Computed values

B2GP-PLYP-D3(BJ)//ωB97X-D3(BJ) gives SiBrI2⁻ formation by electron attachment to gas-phase SiBr2I2 with loss of a neutral bromine atom (remark: not checked against measurements) a thermochemical reaction threshold ΔE(0 K) of 0.46 eV.
r²SCAN+rVV10 gives a substrate-free HfO2 film 8 cation layers thick, cut parallel to the (110) plane of the monoclinic P21/c crystal (+3% equibiaxial strain, adsorbate-free) (remark: not checked against measurements; the k-mesh can miss a band edge) an EA (bulk band edge, mean of both faces) of 1.60 eV.
HSE06 on r²SCAN+rVV10 geometries predicts that 4H hexagonal PbTiO3 (stress-free, space group Cmc21) (remark: not checked against measurements; functionals give different forms of the 4H hexagonal cell; the 4H hexagonal cell's phonons weren't tested) has a calculated band-gap energy of 3.67 eV.
LAK on r²SCAN geometries predicts that an In atom (bonded to 5 O; 3.87 Å from the defect) at interstitial H (charge +1; as a hydroxyl; nearest metals In at 2.6 Å, Zn at 2.7 Å, Zn at 2.7 Å, Zn at 2.7 Å and Ga at 3.3 Å) in InGaZnO4 (amorphous, low density, 5.24 g/cm³) (remark: such values missed their lab check, which had only other elements; a learned potential made the glass) has a nuclear quadrupole interaction constant C_Q(¹¹⁵In) of -232 MHz.
transition-state theory on r²SCAN+rVV10 predicts that MoCl5 adsorbed on a full inhibitor layer of 1-hexyne (bound by BuCCH → C6H9* + ½ H2; 5.6 per nm²) on clean TiN(100) surface (A = 1.78 nm² per cell) (remark: not checked against measurements; it binds more strongly between the inhibitors; the adsorbed precursor is ionized, so this holds only at about one per cell; with estimated vibrations) has a kB T² d ln k_des/dT for molecular desorption at 400 °C of 1.09 eV, a base-10 logarithm of the Arrhenius A factor for non-dissociative desorption in s⁻¹ at 400 °C of 16.8, a common logarithm of k_des in s⁻¹ for the molecularly adsorbed species leaving intact at 250 °C of 6.3, a common logarithm of k_des in s⁻¹ for the molecularly adsorbed species leaving intact at 400 °C of 8.7 and a common logarithm of k_des in s⁻¹ for the molecularly adsorbed species leaving intact at 550 °C of 10.2.
rev-vdW-DF2 gives the fragmentation of adsorbed AlH(CH3)2I into AlH(CH3)I and CH3 adspecies on Al-terminated Al3Ti(110) (remark: this method puts whole depositions too far uphill; a bond is so stretched that an adsorbate may be little more than its pieces) a ΔrE for separately adsorbed species of -0.01 eV.
ωB97M-V//r²SCAN+rVV10 with a CCSD(T) cluster correction predicts that the reaction SiCl2(g) + H* → SiHCl2* (insertion in a surface bond) at a surface Si atom on hydrogen-covered silicon (001)-2×1 surface with its in-plane lattice parameter changed by +3.0% (A = 2.51 nm² per surface cell) (remark: not checked against measurements) has a pre-reaction adsorption energy, negative when bound of -0.59 eV and an energy change on going from the separated reactants to the product of -1.98 eV.
HSE06 on r²SCAN+rVV10 geometries predicts that monoclinic (P21/c) HfO2 with Y on 6.25% of the cation sites, Ce on 3.12% of the cation sites and compensating vacancies on 1.56% of the O sites (stress-free, one quasi-random Hf29Y2CeO63 cell) (remark: not checked against measurements) has a ΔE vs. Pca2_1 of -48.3 meV per formula unit.
ωB97M-V without VV10//ωB97X-D3(BJ) predicts that gaseous BBr3(CO) (name: tribromo(carbonyl)boron) has a molecular dipole moment of 2.61 D.
r²SCAN predicts that amorphous indium gallium zinc oxide (In:Ga:Zn = 2:1:1 in atomic ratio) with interstitial oxygen (at a site where it rests at charge 0 as a peroxide ion, with O bonded to Zn at 2.09 Å, Zn at 2.13 Å, In at 2.36 Å, and O bonded to Ga at 1.95 Å, Zn at 2.08 Å, In at 2.36 Å) (remark: a learned potential made the glass; not checked against measurements, and a related check on crystals missed; a single hole may be bound too weakly; one site in one model; includes a lasting rearrangement of the glass) has a (0/-1) thermodynamic transition level below the conduction band edge of 0.62 eV, a (-1/-2) thermodynamic transition level below the conduction band edge of 0.95 eV, a (0/-1) thermodynamic transition level above the valence band edge of 0.70 eV and a (-1/-2) thermodynamic transition level above the valence band edge of 0.37 eV.
B3LYP-D4/C-PCM predicts that the third transition state in the aqueous cleavage of the Si-F bond of Si(OH)3-F by water (helped by H3PO4) (3 further explicit waters, etchant at 1 mol/L, associative path; at this point: Si-F breaks and H transfer) has a Si–F_LG distance (LG: leaving group) of 2.194 Å and an imaginary frequency magnitude of 205 1/cm.
PBEsol ΔSCF on r²SCAN geometries gives Si on N's site next to interstitial O in beta-Si3N4 (P63/m) (charge -3, on the N site with 3 Si at 1.73 to 1.74 Å, atom: O with 3 Si at 1.77 to 1.85 Å and 1 N at 2.23 Å, part of the defect) (remark: such values missed their lab check) an O 1s core-level binding energy shift relative to substitutional O on the N site in charge state +1 of -5.02 eV.
PBEsol (partly with r²SCAN force constants) + T-matrix and Boltzmann transport predicts that B on Si's site in 4H-SiC (P63mc) (4H polytype, hexagonal (h) Si site, charge -1, no free-carrier scattering, 1e20 defects/cm³) (remark: the same calculation in r2SCAN missed its lab check on dopants that give free carriers; the defect's scattering is probably a little low) has a κL (⊥ c, 300 K) of 377 W/mK and a c-axis lattice thermal conductivity κL at 300 K of 317 W/mK.
HSE06-D3(BJ)//r²SCAN+rVV10 gives the reaction Sn(HCOO)2* + 2 F* → Sn vacancy + SnF2(HCOO)2(g) at a top Sn atom (originally bonded to 5 O and 1 F) on fluorinated rutile SnO2(110) (9.3 F/nm²) (surface area of 1.29 nm² per cell) (remark: not checked against measurements; a state may be metastable; sensitive to the slab's thickness) an etch product desorption energy of 4.32 eV.
PBE0-D3(BJ)//ωB97X-D3(BJ) predicts that the gas-phase dissociative ionization e⁻ + Zr(iPr)(OMe)3 → Zr(iPr)(OMe)2⁺ (rearranged) + OCH3 + 2 e⁻ (remark: not checked against measurements) has a thermochemical reaction threshold ΔE(0 K) of 10.30 eV.
optB88-vdW//rev-vdW-DF2 gives the reaction TaCp(CO)* → Ta(CO)* + (Cp)* on Si-terminated TaSi2(10-12) (remark: the same calculation in rev-vdW-DF2 missed its lab check; the surface itself rearranges; the barrier may be too low, as DFT didn't follow the whole path; a much lower path may exist; DFT didn't follow the whole path) an ETS − EIS, with the adsorbed reactant as initial state of 3.47 eV.
CCSD(T)//PBE0-D3(BJ) gives the gas-phase reaction Ru(allyl)2(cod) → Ru(allyl)(cod) + allyl (cod: 1,5-cyclooctadiene) (remark: not checked against measurements; the program warned about an electronic state) a BDE_298 of 276.0 kJ/mol.
GGA-PBEsol gives a free-standing 0.46 nm diameter [2-1-10] nanowire of Co (P63/mmc, hexagonal) (periodic cell of 4 atoms, current parallel to the wire, at 300 K) (remark: not checked against measurements) a G_ball (ΔEF = -0.2 eV) of 3.58 G₀, a G_ball (ΔEF = -0.1 eV) of 4.01 G₀, a G_ball (ΔEF = +0.1 eV) of 3.91 G₀ and a G_ball (ΔEF = +0.2 eV) of 3.05 G₀.
HSE predicts that W on the Li site in ferroelectric LiNbO3 has a closest tungsten–oxygen distance, charge state +5 of 1.84 Å, a tungsten displacement from the lattice site in the +5 charge state of 0.11 Å, a closest tungsten–oxygen distance, charge state +4 of 1.83 Å, a tungsten displacement from the lattice site in the +4 charge state of 0.13 Å, a closest tungsten–oxygen distance, charge state +3 of 1.85 Å and a tungsten displacement from the lattice site in the +3 charge state of 0.33 Å.
r²SCAN+rVV10 gives the reaction Cl* + SiMe3* → SiMe3Cl (ligand's removal by a reducing agent's fragment; following SiMe3Cl → SiMe3* + Cl*; the grafted Si is bonded to three Ru of the surface) on bare Ru(0001) (1.01 nm² cell) a R(C-Ru) in the transition-state geometry, longer of the two bonds broken of 4.50 Å and a lower bound on the imaginary frequency of the transition state of 156 1/cm.
rev-vdW-DF2 predicts that Al(CH3) adsorbed on the Al-terminated (110) surface of γ-TiAl has a net atoms-in-molecules (AIM) charge of the adsorbate of -0.11 e, a Δφ on adsorption at 1.37 nm² per adsorbate of -0.08 eV and a maximum harmonic vibrational wavenumber of the adsorbate of 3016 1/cm.
r²SCAN predicts that vacancy-assisted diffusion of substitutional Mo on Ta sites in Ta (Im-3m, cubic) (path: the lowest for long-range travel) (remark: the same calculation in PBEsol missed its lab check) has a lowest principal value of the elastic dipole difference, saddle point minus orientation-averaged ground state (positive = expansive) of 0.5 eV, a middle eigenvalue of ΔP = P_saddle − ⟨P_ground state⟩, with ⟨ ⟩ the average over orientations (positive for lattice expansion) of 1.4 eV and a ΔP_max, largest principal elastic dipole of the transition state after subtracting the orientation-averaged ground-state dipole (positive for dilatation of the crystal) of 1.4 eV.
DD-PBE0 on HSE06 geometries gives a complex of the O vacancy and a H interstitial in sinoite (Si2N2O) (charge -2, spin 1/2, about C1 symmetry, nucleus: Si with 3 N at 1.79 to 1.83 Å and 1 Si at 2.29 Å, 2.29 Å from the atom with the most spin) (remark: the isotropic part lacks core polarization) a ²⁹Si a_iso of -119 MHz and an axial spin-dipolar term b of the ²⁹Si A-tensor (A∥ = a_iso + 2b) of -19.7 MHz.
RPBE ΔSCF on r²SCAN+rVV10 geometries gives a surface Co atom (bonded to 7 Si, and to Cl of the adsorbate; 0.5 Å below the adsorbate-free surface's top heavy atom) beside reacted SiMeCl3 (split into CH3Cl2Si (on Co and Si) and Cl (on Co and Si)) on clean CoSi2(111) surface with Si–Co–Si trilayer termination (adsorbed at an areal density of 0.91/nm²) (remark: its lab check passed, but had no case like this; its calibration, in a metal, may not carry over; other products may be lower) a Co 2p3/2 binding energy (referenced to the Fermi level, calibrated to one measured line) of 778.34 eV.
optB88-vdW//rev-vdW-DF2 gives AlH2Br* dissociation to AlHBr* + H* on the Al3Sc(111) surface exposing both Al and Sc (remark: this method puts whole depositions too far uphill) a ΔrE for separately adsorbed species of -0.45 eV.
ωB97M-V without VV10//ωB97X-D3(BJ) predicts that gaseous ZrF(OH)2 (name: fluorodihydroxozirconium) (remark: not checked against measurements) has an orientationally averaged static electronic polarizability of 8.53 Å^3.
PBE0-D3(BJ) gives the gas-phase reaction PdCp(allyl) + HF → PdCpF + propene (remark: not checked against measurements; the saddle lies below the separated products; the products need a change of spin; the barrier from the reactants' complex may be much higher) a single-step enthalpy barrier at 298 K from separated reactants of 76.0 kJ/mol and an entropic term ΔS‡ of the one-step barrier at 298 K and 1 bar, measured from separated reactants of -135 J/(mol K).
detailed balance with unit sticking on r²SCAN+rVV10//rev-vdW-DF2 gives MoH2Cp2 adsorbed on Mo(111) (remark: the same calculation in rev-vdW-DF2 missed its lab check on binding energies; some starts fell apart, so it may be short-lived) a log10 of the desorption rate constant in s⁻¹ at 200 °C of -27.2, a log10 of the desorption rate constant in s⁻¹ at 300 °C of -19.3 and a log10 of the desorption rate constant in s⁻¹ at 400 °C of -13.8.
PBE0-D3(BJ) predicts that the gas-phase reaction Fe(CO)4(NCMe) → Fe(CO)4 + MeCN (NCMe: acetonitrile) has a r(Fe-N), leaving ligand, reactant geometry of 1.922 Å, a summed Wiberg-Mayer bond order to the departing ligand of 0.38, a relaxed bond stiffness (inverse compliance) of the bond being cleaved of 173 N/m, a QTAIM charge of the leaving ligand in the reactant of 0.02 e and a vertical electronic dissociation energy (unrelaxed fragments) of 176 kJ/mol.
GGA-PBEsol gives rock-salt Ga0.75Sc0.25N doped with 4.17 at.% Gd (cation basis) (no applied stress, one SQS realization with cell contents Ga34Sc12Gd2N48) (remark: the same calculation in HSE06 missed its lab check; 4f levels left out) a calculated band-gap energy (counting any defect levels) of 1.19 eV.
r²SCAN gives an ordered alloy with C on 1 of 8 Ga sites in GaAs (F-43m, cubic) (charge-neutral Ga7CAs8 cell with F-43m symmetry, under [111] uniaxial tensile stress, remaining stresses zero) (remark: run without spin, though a magnetic state lies lower at the highest stress) a lateral strain ε_lat parallel to [1-10] at 10.6% axial extension of -1.8 % and a lateral strain ε_lat parallel to [1-10] at 11.2% axial extension of -1.8 %.
transition-state theory on r²SCAN+rVV10 predicts that tetrakis(ethylmethylamido)hafnium adsorbed on amorphous SiO2 dried to 1.4 free OH per nm², with strained Si atoms exposed (A = 1.45 nm², P = 10 Pa) (remark: not checked against measurements; one patch of a glass that a learned potential made; the slab has a lower form) has a common logarithm of the fraction of sites occupied by the intact molecule at equilibrium at 250 °C, disregarding reactions of 0.0.